* zinc blende Ge0.5Si0.5, interstitial Pt atom (Pt_i), ordered model, charge q = 0: HSE06 (partly with r²SCAN force constants) + T-matrix and Boltzmann transport (remark: the same calculation in r2SCAN missed its lab check; may not be converged in the phonon mesh; from a small supercell, whose images affect the defect strongly; the real, disordered material conducts heat much less well; rough, as an atom is too loosely held to be harmonic) defect concentration for a 10% reduction in lattice thermal conductivity at room temperature 6.7e+17 per cm³, defect concentration for a 50% reduction in lattice thermal conductivity at room temperature 1.5e+19 per cm³
* 3C-SiC (F-43m), interstitial P atom (P_i), +1 charge state, excluding phonon scattering by free carriers: HSE06 (partly with r²SCAN force constants) + T-matrix and Boltzmann transport (remark: the same calculation in r2SCAN missed its lab check on dopants that give free carriers; the defect's scattering is probably a little low; may not be converged in the phonon mesh; from a small supercell, whose images affect the defect strongly) defect concentration for a 10% reduction in lattice thermal conductivity at room temperature 2e+18 per cm³, defect concentration for a 50% reduction in lattice thermal conductivity at room temperature 3.7e+19 per cm³
* InAs, Bi atom occupying an As lattice site (Bi_As), electrically neutral: r²SCAN + T-matrix and Boltzmann transport (remark: this method missed its lab check; the host's gap nearly or wholly closes in this functional) defect concentration for a 10% reduction in lattice thermal conductivity at room temperature 5.1e+18 per cm³, defect concentration for a 50% reduction in lattice thermal conductivity at room temperature 1.5e+20 per cm³
* beta-Si3N4 (P63/m), P atom occupying a Si lattice site (P_Si), P relaxed into a vacancy–P_i-like complex with q = -3, phonon–electron scattering omitted, directional avg.: PBEsol (partly with r²SCAN force constants) + T-matrix and Boltzmann transport (remark: the same calculation in r2SCAN missed its lab check on dopants that give free carriers; the defect's scattering is probably a little low; may not be converged in the phonon mesh; this method makes the pure crystal's conductivity far too high; a defect's relative effect may be much too large) defect concentration for a 10% reduction in lattice thermal conductivity at room temperature 3.9e+18 per cm³, defect concentration for a 50% reduction in lattice thermal conductivity at room temperature 5.8e+19 per cm³
* Si, Mo on a lattice site (Mo_Si), charge state -1, 1 unpaired electron, free-carrier scattering neglected: r²SCAN + T-matrix and Boltzmann transport (remark: this method missed its lab check on dopants that give free carriers; leaves out scattering by the defect's spin or reorientation; sensitive to a small gap between the defect's levels) defect concentration for a 10% reduction in lattice thermal conductivity at room temperature 3.4e+18 per cm³, defect concentration for a 50% reduction in lattice thermal conductivity at room temperature 7e+19 per cm³
* AlSb, O atom occupying a Sb lattice site (O_Sb), q = +1, O relaxed off-site, no electron–phonon scattering: PBEsol (partly with r²SCAN force constants) + T-matrix and Boltzmann transport (remark: the same calculation in r2SCAN missed its lab check on dopants that give free carriers; the defect's scattering is probably a little low) defect concentration for a 10% reduction in lattice thermal conductivity at room temperature 1.5e+18 per cm³, defect concentration for a 50% reduction in lattice thermal conductivity at room temperature 2.2e+19 per cm³
* ZnInGaO4 (R3m), Gd atom occupying an In lattice site (Gd_In), ordered structure, neutral defect, directionally averaged: r²SCAN + T-matrix and Boltzmann transport (remark: this method missed its lab check; the real, disordered material conducts heat much less well) defect concentration for a 10% reduction in lattice thermal conductivity at room temperature 1.1e+20 per cm³
* GaSb, S atom occupying a Sb lattice site (S_Sb), +1 charge state, excluding phonon scattering by free carriers: r²SCAN + T-matrix and Boltzmann transport (remark: this method missed its lab check on dopants that give free carriers; the defect's scattering is probably a little low) defect concentration for a 10% reduction in lattice thermal conductivity at room temperature 2.4e+19 per cm³, defect concentration for a 50% reduction in lattice thermal conductivity at room temperature 3.1e+20 per cm³
* bixbyite In2O3 (Ia-3), Na on In's site, C2-symmetric In site, charge -2, no free-carrier scattering: r²SCAN + T-matrix and Boltzmann transport (remark: this method missed its lab check on dopants that give free carriers; the defect's scattering is probably a little low; the change in the bonds probably reaches beyond the atoms calculated) defect concentration for a 10% reduction in lattice thermal conductivity at room temperature 1.1e+20 per cm³
* ZnO, Br atom occupying an O lattice site (Br_O), defects of charge +1, no scattering by free electrons or holes, mean over crystal directions: PBEsol (partly with r²SCAN force constants) + T-matrix and Boltzmann transport (remark: the same calculation in r2SCAN missed its lab check on dopants that give free carriers; the defect's scattering is probably a little low) defect concentration for a 10% reduction in lattice thermal conductivity at room temperature 1.1e+19 per cm³, defect concentration for a 50% reduction in lattice thermal conductivity at room temperature 2.2e+20 per cm³
* cubic BAs (F-43m), interstitial W, neutral: HSE06 (partly with r²SCAN force constants) + T-matrix and Boltzmann transport (remark: the same calculation in r2SCAN missed its lab check; from a small supercell, whose images affect the defect strongly) defect concentration for a 10% reduction in lattice thermal conductivity at room temperature 1.8e+17 per cm³, defect concentration for a 50% reduction in lattice thermal conductivity at room temperature 1.8e+18 per cm³
* zinc blende BP, F atom occupying a P lattice site (F_P), defect charge -1, spin moment 1 μ_B, off-site F configuration, scattering by free carriers excluded: r²SCAN + T-matrix and Boltzmann transport (remark: this method missed its lab check on dopants that give free carriers; leaves out scattering by the defect's spin or reorientation) defect concentration for a 10% reduction in lattice thermal conductivity at room temperature 1.9e+18 per cm³, defect concentration for a 50% reduction in lattice thermal conductivity at room temperature 3.4e+19 per cm³
* BN (F-43m), interstitial Cl, charge +1, no free-carrier scattering: PBEsol (partly with r²SCAN force constants) + T-matrix and Boltzmann transport (remark: the same calculation in r2SCAN missed its lab check on dopants that give free carriers; the defect's scattering is probably a little low; may not be converged in the phonon mesh; from a small supercell, whose images affect the defect strongly; rough, as an atom is too loosely held to be harmonic; rough, as its distortion may be an artifact of one k-point) defect concentration for a 10% reduction in lattice thermal conductivity at room temperature 2.7e+18 per cm³, defect concentration for a 50% reduction in lattice thermal conductivity at room temperature 3.4e+19 per cm³
* MgO, Pd atom occupying a Mg lattice site (Pd_Mg), +2 charge state, excluding phonon scattering by free carriers: r²SCAN + T-matrix and Boltzmann transport (remark: this method missed its lab check on dopants that give free carriers; the defect's scattering is probably a little low) defect concentration for a 10% reduction in lattice thermal conductivity at room temperature 2.7e+19 per cm³, defect concentration for a 50% reduction in lattice thermal conductivity at room temperature 4e+20 per cm³
* C (Fd-3m), Sr on C's site, charge +1, 3 unpaired electrons, no free-carrier scattering: r²SCAN + T-matrix and Boltzmann transport (remark: this method missed its lab check on dopants that give free carriers; leaves out scattering by the defect's spin or reorientation) defect concentration for a 10% reduction in lattice thermal conductivity at room temperature 1e+18 per cm³, defect concentration for a 50% reduction in lattice thermal conductivity at room temperature 1.4e+19 per cm³
* monoclinic Ga2O3, S atom occupying an O lattice site (S_O), 3-coordinated O site (2 octahedral Ga neighbours), q = +2, off-center S, phonon–free-carrier scattering excluded, averaged over directions: PBEsol (partly with r²SCAN force constants) + T-matrix and Boltzmann transport (remark: the same calculation in r2SCAN missed its lab check on dopants that give free carriers; the defect's scattering is probably a little low) defect concentration for a 10% reduction in lattice thermal conductivity at room temperature 3.7e+19 per cm³, defect concentration for a 50% reduction in lattice thermal conductivity at room temperature 6.1e+20 per cm³